crystal; functional; remark; result
melt-quenched amorphous In₀.₃₉Sn₀.₃₈Ga₀.₂₃O₁.₆₉; r²SCAN+rVV10; "a learned potential made the glass; this method failed its lab check; its conductivities tend to be low"; thermal conductivity (Allen-Feldman, 600 K) 0.919 W/(m K)
melt-quenched amorphous Si₀.₇₅Ba₀.₁₅Al₀.₁OxNy (N/(N+O) = 0.16); r²SCAN+rVV10; "a learned potential made the glass; the cells have voids; this method failed its lab check; its conductivities tend to be low"; "thermal conductivity (Allen-Feldman, 100 K) 0.377 W/(m K); thermal conductivity (Allen-Feldman, 150 K) 0.542 W/(m K); thermal conductivity (Allen-Feldman, 200 K) 0.660 W/(m K); thermal conductivity (Allen-Feldman, 250 K) 0.746 W/(m K); thermal conductivity (Allen-Feldman, 400 K) 0.898 W/(m K); thermal conductivity (Allen-Feldman, 500 K) 0.952 W/(m K)"
amorphous Zn46Ga35Sn19 oxide; r²SCAN+rVV10; "a learned potential made the glass; this method failed its lab check; its conductivities tend to be low"; "thermal conductivity (Allen-Feldman, 100 K) 0.481 W/(m K); thermal conductivity (Allen-Feldman, 150 K) 0.626 W/(m K); thermal conductivity (Allen-Feldman, 200 K) 0.722 W/(m K); thermal conductivity (Allen-Feldman, 250 K) 0.788 W/(m K); thermal conductivity (Allen-Feldman, 400 K) 0.890 W/(m K); thermal conductivity (Allen-Feldman, 500 K) 0.920 W/(m K)"
melt-quenched amorphous Hf₀.₇₅Sr₀.₁₉Al₀.₀₆OxNy (N/(N+O) = 0.28); r²SCAN+rVV10; "a learned potential made the glass; this method failed its lab check; its conductivities tend to be low"; thermal conductivity (Allen-Feldman, 600 K) 0.818 W/(m K)